Computed values

- LaYAl2O6 in #155, -1.5% isotropic strain within the (0001) plane: PBE lowest optical phonon at the zone centre (negative if imaginary) -99.60 cm⁻¹, mean electronic relative permittivity 4.467, long-wavelength refractive index (mean over directions) 2.114, birefringence (extraordinary less ordinary index) -0.030